Compound & Space group & Theory & CBM effective mass [m₀] \\
\hline
NaMg₄PAs₂ & P4/mmm & r2SCAN & 0.40 \\